Calculations on gaseous GeCl2(NH3)⁺ (doublet, cation of: amminedichlorogermanium) with ωB97X-D3(BJ) yield a net atomic charge of germanium in the Hirshfeld scheme of 0.53 e, a q_Hirshfeld per Cl atom of -0.01 e, a net Hirshfeld charge on coordinated NH₃ of 0.50 e, a Hirshfeld spin on Ge of 0.61, a Hirshfeld spin population on each Cl atom of 0.15 and a Hirshfeld ρ_spin(NH3) of 0.08.
Calculations on the gas-phase reaction P(NMe2)3 → PH(NMe2)2 + MeN=CH2 with r2SCAN-D4//PBE0-D3(BJ) (remark: not checked against measurements) yield a ΔH_298K for the reaction of 115.8 kJ mol⁻¹.
Calculations on the gas-phase dissociative ionization e⁻ + GaH3(NCMe) → GaH2(NCMe)⁺ + H + 2 e⁻ (NCMe: acetonitrile) with PBE0-D3(BJ)//ωB97X-D3(BJ) (remark: not checked against measurements) yield an E_th (thermochemical, 0 K) of 8.69 eV.
With optB88-vdW//rev-vdW-DF2, we obtain for TiCp adsorbed on Si/Ti-terminated C54-TiSi2(131) (axes a < b < c) (remark: the same calculation in rev-vdW-DF2 missed its lab check) a ΔE_f (vs. Ti(s), CH4(g), H2(g)) of 3.39 eV.
With transition-state theory on HSE06-D3(BJ)//r2SCAN+rVV10, we obtain for methylsilane adsorbed on Si(100)-(2×1), with one H on each dimer atom (1.18 nm² cell) (remark: not checked against measurements) a log10 k_des (k_des in s⁻¹) for desorption of the intact molecule at 150 °C of 12.1, a log10 k_des (k_des in s⁻¹) for desorption of the intact molecule at 250 °C of 12.6 and a log10 k_des (k_des in s⁻¹) for desorption of the intact molecule at 350 °C of 13.0.
With RPBE, we obtain for a regular Al-O bond near the interface of Al2O3 on cation-terminated In0.5Ga0.5As(001) (1.3 Å into the amorphous Al2O3 from interface 1, the upper cation-terminated (001) face of In0.5Ga0.5As against Al2O3, total charge 0, reaction: among the atoms of Al-O + H2, a step that breaks Ga-O, O-Al, O-Al and H-H and forms Ga-H, In-O and O-H) (remark: one path at one site in one model; the start differs between HSE06 and r2SCAN; not checked against measurements) a reaction energy, ΔE of 0.77 eV.
Calculations on GeH4 adsorbed on Si0.5Ge0.5(100)-(2×1), with one H on each dimer atom (coverage 0.82 per nm², intact) with HSE06-D3//r2SCAN+rVV10 (remark: not checked against measurements; one random arrangement of the alloy) yield an adsorption energy E_ads (negative = exothermic) of -0.32 eV.
Calculations on N on O's site in HfO2 (Pca21) (on the 4a site with 3 Hf + 1 O neighbours at a mean 2.21 Å) with r²SCAN yield a μ_N in the PAW sphere at defect charge state q = +4 of 0.39 μ_B, a μ_N in the PAW sphere at defect charge state q = +2 of 0.53 μ_B and a μ_N in the PAW sphere at defect charge state q = 0 of 0.54 μ_B.
Calculations on the Σ41 (540)[001] symmetric tilt grain boundary in fcc Ir with RPBE (remark: not checked against measurements; the work of separation may be too high; may not be converged) yield a work of separation (W_sep) of 3.95 J m⁻².
With DD-PBE0 on HSE06 geometries, we obtain for an O–vacancy defect pair (O_N–V_Al) in AlN (charge 0, spin 1, about Cs symmetry, nucleus: Al with 4 N at 1.87 to 1.89 Å, 1.87 Å from the atom with the most spin, mean of 2 alike, the lower in isotropic coupling's size of 2 such) (remark: the isotropic part lacks core polarization) an a_iso(²⁷Al) of -13.3 MHz and a ²⁷Al anisotropic hyperfine constant b (A∥ = a + 2b) of 0.46 MHz.
Calculations on an unsupported (001) nanosheet comprising 6 cationic layers of orthorhombic Pca21-ZrO2 (polar axis: c, biaxial strain: -3%, adsorbates per 25 Å² cell: 1 OH⁻ (positive face) + 1 H⁺ (negative face)) with HSE06 on r2SCAN+rVV10 geometries (remark: not checked against measurements) yield a surface energy (mean of both faces, relative to the equally strained crystal and free H2O at 0 K) of 1.2 J m⁻², an energy relative to the bulk monoclinic (P21/c) phase without strain and free H2O at 0 K of 453.8 meV per cation and a bulk energy difference ΔE (equally strained parent crystal minus unstrained monoclinic P21/c) of 147.8 meV per cation.
With LAK + Landauer transport, we obtain for the contact between (111)-oriented fcc Cu and (010)-oriented MnP-type PtSi (stacking from bottom to top, 24:4 coincidence cell, strain ≤ 1.2%, close-packed rows rotated by 8° from one crystal to the next) (remark: the same calculation in r2SCAN missed its lab check on sharp joins of pure metals; an idealized interface) a resistance–area product (RA) of 1.23 fΩ m², a ⟨R⟩ for electrons impinging from the bottom Cu lead of 68.7 %, a mean R for electrons entering the interface from the upper PtSi of 17.0 % and a Landauer conductance per unit cross-sectional area of 0.3486 ×10¹⁵ S/m².
With CCSD(T)//PBE0-D3(BJ), we obtain for the gas-phase reaction Al(NMe2)3 → AlH(NMe2)2 + MeN=CH2 (remark: not checked against measurements) a ΔH_298K for the reaction of 164.9 kJ mol⁻¹.
With scalar-relativistic MP2, we obtain for a pair of neutral F and Re atoms in vacuum (lowest electronic state found, head-on collision, vs. center-of-mass energy) (remark: not checked against measurements; lacks spin-orbit coupling, which matters here) a minimum internuclear distance at a collision energy of 1 eV of 1.445 Å, a minimum internuclear distance at a collision energy of 3 eV of 1.397 Å, a minimum internuclear distance at a collision energy of 10 eV of 1.269 Å, a minimum internuclear distance at a collision energy of 30 eV of 1.105 Å and a minimum internuclear distance at a collision energy of 100 eV of 0.890 Å.
With r2SCAN+rVV10, we obtain for the reaction [C4H3N]H* + Hf(NMe2)4 → [C4H3N]Hf(NMe2)3* + HNMe2 (Hf(NMe2)4 = tetrakis(dimethylamido)hafnium) at a full inhibitor layer of pyrrole (bound by pyrrole → C4H4N* + ½ H2; 4.7 per nm²) on clean W(110) (1.48 nm² supercell) (remark: not checked against measurements; an unconfirmed saddle) a saddle-point energy relative to the isolated reactants of 0.13 eV and an activation barrier from the adsorbed state of 1.24 eV.
Calculations on one CH4 molecule in phosphosilicate glass with one P to eight Si (modelled as Si32P4O74) (at one cell's bottleneck, in a ring of 9 Si, 1 P and 10 O atoms, centred 2.23 Å from the nearest atom of the undisturbed glass, closest contact H to O 2.01 Å, at the transition state) with r2SCAN+rVV10 (remark: the glass is a bond-switching model) yield a 7th highest harmonic vibrational wavenumber of the guest in the rigid glass of 1370 cm-1, a 8th highest harmonic vibrational wavenumber of the guest in the rigid glass of 1330 cm-1, a 9th highest harmonic vibrational wavenumber of the guest in the rigid glass of 1330 cm-1, a 10th highest harmonic vibrational wavenumber of the guest in the rigid glass of 510 cm-1, a 11th highest harmonic vibrational wavenumber of the guest in the rigid glass of 480 cm-1 and a 12th highest harmonic vibrational wavenumber of the guest in the rigid glass of 390 cm-1.
Calculations on [CrO3(OH)]⁻(aq) (tetrahedral configuration, multiplicity 1) with ωB97M-V/SMD//B3LYP-D4 with no outer waters yield an IAO charge on Cr of 1.43 e, a hydroxo ligand charge q(OH) from IAO population analysis of -0.44 e, an average partial charge on an oxo oxygen atom from intrinsic atomic orbital analysis of -0.67 e and an IAO partial charge of the most positively charged hydrogen atom of 0.409 e.
Calculations on CaPtAs (I41md) (relaxed using the r2SCAN functional) with HSE06 + Boltzmann transport with a constant mean free path (remark: not checked against measurements) yield a three-axis average of the transverse orbital MR at a field-mean free path product of 100 T nm of 4.1 %, a three-axis average of the transverse orbital MR at a field-mean free path product of 1000 T nm of 79 %, an orbital Δρ_∥/ρ_0 averaged over three axes at Bℓ = 100 T·nm of 1.3 % and an orbital Δρ_∥/ρ_0 averaged over three axes at Bℓ = 1000 T·nm of 14 %.
With r2SCAN+rVV10, we obtain for wurtzite Al0.67Sc0.33N with Zn on 2.08% of the cation sites and Hf on 2.08% of the cation sites (stress-free, one quasi-random Al30Sc16HfZnN48 cell) a density ρ of 3.641 g/cc, an effective polar phonon frequency perpendicular to c of 607 cm-1 and an effective polar phonon frequency parallel to c of 477 cm-1.
With r2SCAN ΔSCF, we obtain for an O atom (of a hydroxyl; neighbours Ga at 2.00 Å (which has 4 O), Zn at 2.04 Å (4 O), Zn at 2.10 Å (4 O); H at 0.983 Å; 0.98 Å from the defect) at interstitial H (charge +1; as a hydroxyl; nearest metals Ga at 2.4 Å, Zn at 2.4 Å, Zn at 2.6 Å, Zn at 2.9 Å and Zn at 3.2 Å) in amorphous InGaZnO4 (cooled at 270 K/ps) (remark: a learned potential made the glass; without the cell's charged background, about 0.2 eV higher per unit of positive charge) an oxygen 1s core-level binding energy minus its mean value in the film without defects of 2.02 eV.
With r2SCAN+rVV10, we obtain for Mg-Si co-doped wurtzite GaN with 8.33% Mg and 8.33% Si on the cation sites (stress-free, Ga40Mg4Si4N48 SQS supercell, one configuration) (remark: not checked against measurements) a kt² of 1.8 %.
Calculations on the reaction SiF4(g) + e⁻ → SiF3⁺(g) + F⁻(g) + e⁻ with PBE0-D3(BJ)//ωB97X-D3(BJ) (remark: not checked against measurements) yield an E_th (thermochemical, 0 K) of 12.76 eV.
Calculations on a C atom (in CH3Cl2Si; bonded to 3 H and Si) of reacted SiMeCl3 (split into CH3Cl2Si (on Cu) and Cl (on Cu)) on bare Cu(111) (coverage 1.14 per nm²) with r2SCAN on r2SCAN+rVV10 geometries (remark: other products may be lower) yield a C Bader charge (ground state) of -0.78 e, a Bader charge of C with the core hole (hole charge included) of -1.42 e and an increase in the adsorbate's Bader electron population with the core hole (an overestimate of the charge transfer) of 0.61.
Calculations on substitutional Si on the Hf site with a paired O vacancy at the 180° domain boundary on the (010) plane in polar Pca2₁ HfO2 (Pbca-like wall with tetragonal mode reversed and polar layers in registry, q = 0, defect pair at (0, 0, 0) and (0.25, -0.25, -0.25) in the nonpolar parent cell, 3-fold coordinated O site, one pair per 53 Å² of wall, wall motion with O passing through the cation plane) with PBEsol on r2SCAN+rVV10 geometries (remark: not checked against measurements; the defect partly reverses its neighbours; a lower path may be missing) yield a barrier to the wall stepping through the defect in the more favourable direction of 0.393 eV, a domain-wall step barrier through the defect, harder direction of 0.953 eV, a maximum cumulative energy rise as the domain wall passes the defect, easier direction of 1.329 eV and an overall activation energy for the domain wall to cross the defect, harder direction of 1.466 eV.